DFT results

At the r²SCAN level, the (111) surface of B2 ScRh (space group Pm-3m) shows a workfunction of 3.64 eV.